Simulation summary

RuFeBr6, 2D slab, isotropic in-plane strain of -1.6% by DFT (PBEsol) (remark: doubtful) → magnetic moment 0.5 μB per atom
Mn3InC in #221, (111)-layered antiferromagnetic order by DFT (PBEsol) → magnetic moment 0.0 μB per atom
NaCrO2 in #12 by DFT (PBEsol) → magnetic moment 0.0 μB per atom
1T-VS2 in #164, in the unit cell of TaS2 by LDA+SOC → magnetic moment 0.1 μB per atom
Mn2STe in P-6m2 by DFT-LDA → magnetic moment 0.0 μB per atom
MnSbS3 in R-3 by r2SCAN+rVV10 → magnetic moment 0.0 μB per atom
Zr2CrB2 in P4/mbm, +3% biaxial strain in the (001) plane, other dimensions held by DFT (PBE) (remark: not the ground state) → magnetic moment 0.2 μB per atom
InSbNi2O6 in #146, +1% biaxial strain parallel to (0001) by DFT (r2SCAN) → magnetic moment 0.0 μB per atom